Computed values

formula & space group & system & method & remark & result & experiment \\
\hline
B₄N₃As & No. 25 & keeping the B₄N₃P lattice & LDA & - & calculated band gap 0.18 eV & - \\
ordered CdSe₀.₂₅S₀.₂₅Te₀.₅ & No. 6 & - & Stillinger-Weber (force field) & - & shear modulus (Hill average) 25.26 GPa; Young's modulus (Hill average) 64.50 GPa; Poisson's ratio (Hill average) 0.277; longitudinal speed of sound in a polycrystal 3.803 km/s; transverse speed of sound in a polycrystal 2.113 km/s; elastic Debye temperature 225.7 K & - \\
ordered MnGa₀.₅Al₀.₅Ge & No. 99 & biaxially strained by -1.6% in the (110) plane & PBEsol & - & density of states at the Fermi level 0.720 states/eV per atom; spin polarisation near the Fermi level -72.69 %; largest spin moment on one atom 1.641 μB; energy relative to the unstrained cell 7.309 meV/atom; mean in-plane stress, positive in tension -4.708 GPa & - \\
rutile SnO2 & P42/mnm & at 4 GPa & LDA & - & electron effective mass 0.21 electron masses & SnO2 (P42/mnm) at ambient pressure: electron mass = 0.3 m_e (density-of-states) \\
InAl₅N₆ & No. 156 & - & MACE-MPA-0 (machine-learned potential) & - & formation energy -1.16 eV per atom & - \\
Lu₂AgTl & No. 225 & at 6 GPa & rev-vdW-DF2 & doubtful: the pseudopotential, basis or grid may have caused an error; without LO-TO splitting & highest zone-center phonon 110 cm⁻¹ & - \\
NaBaIn₃P₄ & No. 215 & - & MS2 & doubtful: it includes the strain energy of another functional's geometry & formation energy -0.26 eV per atom & - \\
ordered Sn₀.₅Si₀.₅O₂ & No. 109 & - & r²SCAN & - & calculated smallest direct gap 2.844 eV & - \\
ZrMoPt₄Si₆ & No. 6 & - & PBEsol & - & formation energy -0.72 eV per atom & - \\
ordered Al₀.₅Ga₀.₅BAs₂ & No. 111 & - & PBEsol & - & bulk modulus 96 GPa & - \\
Ta₂N₂PI & No. 7 & - & PBE+D3(BJ) & - & density 7.853 g/cm³; mean distance to the nearest neighbour 2.256 Å; lattice constant a 8.900 Å; lattice constant b 5.173 Å; lattice constant c 5.238 Å; β of the conventional cell 106.1 ° & - \\
Sr2HfZrO6 & P4/mmm & at 8 GPa & PBEsol & - & change in volume -4.190 % & - \\
RbScNiN₂ & No. 115 & - & MACE-MPA-0 (machine-learned potential) & - & elastic constant C11 50.20 GPa; elastic constant C12 88.07 GPa; elastic constant C13 23.77 GPa; elastic constant C33 81.98 GPa; elastic constant C44 5.68 GPa & - \\
Li4Mg2SiGeO8 & Pm & - & PBEsol & - & electron effective mass 0.47 electron masses & - \\
ordered Hf₀.₅Zr₀.₅MoC₂ & No. 12 & biaxially strained by -0.8% in the (001) plane & MACE-MPA-0 (machine-learned potential) & - & volume 11.3 Å³ per atom & - \\
MnFeCoNi₅ & No. 25 & - & MEAM (force field) & - & lowest optical phonon at the zone centre (negative if imaginary) 140.6 cm⁻¹ & - \\
NbWNiSi₆ & No. 107 & - & PBE & - & density 6.816 g/cm³; mean distance to the nearest neighbour 2.471 Å; lattice constant a 3.271 Å; lattice constant c 22.95 Å; mean distance from the Ni site to its 10 nearest neighbours 2.552 Å & - \\
Li₂TaPO₆ & No. 146 & - & revPBE & - & electron effective mass 1.10 electron masses & - \\
WMoO6 & Pmm2 & - & PBE0@PBE & - & calculated smallest direct gap 2.922 eV & - \\
VWSi₄ & No. 12 & +1% uniaxial deformation along [010] & r²SCAN & - & lattice constant a 8.382 Å; lattice constant b 3.208 Å; lattice constant c 6.292 Å; density 7.351 g/cm³; mean distance to the nearest neighbour 2.564 Å; shortest distance from W to its first shell of neighbours 2.608 Å & - \\
KCoF₃ & No. 123 & at 1.5 GPa & r²SCAN & - & magnetic moment 0.00 μB per atom & - \\
LiMg₂Ag & No. 225 & - & vdW-DF-C09 & - & calculated band gap 0.00 eV & - \\
Ca2TiSnO6 & Pmm2 & - & PBE & doubtful: it includes the strain energy of another functional's geometry & formation energy -2.57 eV per atom & - \\
ZrSnSe₄ & No. 65 & at 6 GPa & WC & - & calculated band gap 0.00 eV & - \\